Calculated properties

Task: estimate the rev-vdW-DF2 result for the decomposition of surface-bound H2O to surface-bound OH and hydrogen adatom on Rh(211).
Answer: TS O···H distance (bond cleavage) 1.38 angstrom, magnitude of the imaginary vibrational wavenumber at the saddle point, slab kept rigid 1270 cm^-1, transition-state net Bader charge of the adsorbate -0.27 e and ΔE_ZPE‡ for the forward reaction -0.23 eV

Q: What does rev-vdW-DF2 give for the Langmuir-Hinshelwood step hfac* + CH3OH* → Hhfac* + CH3O* on Ru(0001) (Hhfac: hexafluoroacetylacetone (enol), hfac: hexafluoroacetylacetonate)?
A: The TS O···H distance (bond cleavage) is 1.40 angstrom, the O-H separation at the saddle point for the nascent bond is 1.11 angstrom, the magnitude of the imaginary vibrational wavenumber at the saddle point, slab kept rigid is 547 cm^-1, the transition-state net Bader charge of the adsorbate is -1.52 e and the ΔE_ZPE‡ for the forward reaction is -0.10 eV.